Simulation summary

Q: What does PBE+U give for SrBi₂Ni₂O₇ [#5]?
A: The magnetization M is 0.00 μB per atom.

Q: What does DFT-r2SCAN give for a sheet of MnBi2Se2Te2?
A: The magnetization M is 0.71 μB per atom.

Task: estimate the DFT-r2SCAN result for CsMoIn₂F₆ [#225].
Answer: magnetization M 0.30 μB per atom

Q: What does DFT-PBEsol give for Ag₂NiO₂ [#166]?
A: The magnetization M is 0.11 μB per atom.

Task: estimate the DFT-PBE result for CoCu₃ [#65] (under uniaxial strain of +3% in the [100] direction, other dimensions fixed).
Answer: magnetization M 0.33 μB per atom

Q: What does DFT-PBE give for MnFeAuAl [#216] (fixed MnFeNiAl cell)?
A: The magnetization M is 1.14 μB per atom.

Q: What does rev-vdW-DF2 give for PdReSe4 [P3m1] (at 0.5 GPa)?
A: The magnetization M is 0.16 μB per atom.

Task: estimate the MS2 result for ScBiFe2O6 [R3] (spins ferromagnetic).
Answer: magnetization M 0.20 μB per atom

Q: What does DFT-r2SCAN give for Li₄Fe₃O₆ [#1]?
A: The magnetization M is 0.00 μB per atom.

Q: What does DFT-PBE give for Fe₂Co₃Cu₃ [#99] ((001)-plane biaxial strain: +2.4%)?
A: The magnetization M is 1.26 μB per atom.

Q: What does mBJ give for VF2 [P42/mnm] (+1% biaxial strain in the (001) plane)?
A: The magnetization M is 1.00 μB per atom.

Q: What does DFT-HSE06 give for a two-dimensional structure of CuF₂?
A: The magnetization M is 0.33 μB per atom.

Task: estimate the DFT (LDA) result for V₃Mn₃Sn₂ [#6] (+2% uniaxial strain parallel to [010]).
Answer: magnetization M 0.36 μB per atom

Task: estimate the DFT-PBEsol result for ordered Ti₀.₅Hf₀.₅Fe₂ [#216] (remark: doubtful).
Answer: magnetization M 0.94 μB per atom

Task: estimate the DFT-PBEsol result for Mn3IrN [P-4m2].
Answer: magnetization M 0.00 μB per atom

Task: estimate the LDA+U result for Li₃Ru₃PdO₈ [#166] (fixed Li₃Fe₃PdO₈ cell).
Answer: magnetization M 0.20 μB per atom